HSE predicts that Ga on the Sn site (Ga_{Sn}) in rutile SnO2 [P4_2/mnm, tetragonal] (charge +1, spin 1, about C2v symmetry, nucleus: Sn with 6 O at 2.05 to 2.09 Å, 4.86 Å from the atom with the most spin, mean of 4 alike) (remark: the isotropic part lacks core polarization) has an isotropic component of the tin-119 hyperfine tensor of 6.52 MHz and an anisotropic part (A∥ − a)/2 of the ¹¹⁹Sn hyperfine interaction of -0.34 MHz.